Simulation summary

| Crystal | System | Method | Remark | Core-level Sb 3d5/2 binding energy (from the vacuum level of the adsorbate-free surface, calibrated to one measured line) [eV] |
|---|---|---|---|---|
| α-cristobalite SiO$_{2}$(101) surface with 4.9 single silanol groups per nm² | Sb atom (in C4H10O2Sb; bonded to 2 O, and to O of the surface) of the adsorbed product of the step O-H* + Sb(OEt)3 → O-Sb(OEt)2* + EtOH, adsorbed at an areal density of 0.61/nm² | HSE06 ΔSCF on r2SCAN+rVV10 geometries | its lab check passed, but had no case like this; its calibration, in a metal, may not carry over; the product may have lower forms; less sure, as electrons probably drifted into a level that the hole pulls down | 536.27 |